When Pb2Zn2BiSbF2 in P4mm, tetragonal is calculated with DFT-r2SCAN, the lowest zone-centre optic mode frequency (negative when imaginary) is 25.24 1/cm.